With r2SCAN, we obtain for a substitutional Ni impurity at the Sc site in scheelite ScVO₄ (1 of 10 replaced) a net spin moment of the cell of 3 μB and a largest spin moment on one atom of 1.993 μB.
With PET-OMAD-S (machine-learned potential), we obtain for Sr4CdInSn2 [Pmm2] a volume of 33.9 Å³ per atom.
Calculations on the (010) surface of Ti3AuAl2 [Cmmm] (11.7 Å film) with r2SCAN yield a density of states within about 0.2 eV of the Fermi level of 1.157 states/eV per atom.
With HSE06, we obtain for the (010) surface plane of KNaZnO₂ (potassium sodium zinc oxide) [No. 15] (film thickness 9.6 Å) a mean distance to the nearest neighbour of 2.182 Å, a distance between the film's outermost nuclei of 8.972 Å and a shortest distance between two atoms of 1.964 Å.
Calculations on the intermetallic Sr₂PdAg (010) surface [No. 11] (film thickness 6.9 Å) with TASK yield a density of states within about 0.2 eV of the Fermi level of 0.544 states/eV per atom.
Calculations on intermetallic TiTaWRu [No. 99] with HSE06 (remark: doubtful: it includes the strain energy of another functional's geometry) yield a formation energy of -0.44 eV per atom.
Calculations on the (001) surface plane of KFeCl₄ (potassium iron chloride) [No. 14] (film thickness 9.7 Å) with LDA yield an electron affinity of 6.06 eV.
With r2SCAN, we obtain for the (100) surface plane of SrCrMn₂F₈ (strontium chromium manganese fluoride) [No. 65] (film thickness 3.5 Å) (remark: not the ground state) a work function of 3.87 eV.
With HSE06, we obtain for the intermetallic Ba₆Au₂Al (100) surface [No. 69] (film thickness 11.4 Å) a density of states within about 0.2 eV of the Fermi level of 0.792 states/eV per atom.
With mBEEF, we obtain for InGa₃SbAs₃ [No. 25] a volume of 25.8 Å³ per atom.
With r2SCAN, we obtain for intermetallic FeMn₂Co₃Pt₄ [No. 38] a magnetic moment of 1.77 μB per atom.
Calculations on a substitutional Mg impurity at the Bi site in intermetallic BaAu₂Bi₄ [No. 136] (Mg doping level: 12.5%) with PBEsol+D3(BJ) yield a density of states within about 0.4 eV of the Fermi level of 0.436 states/eV per atom.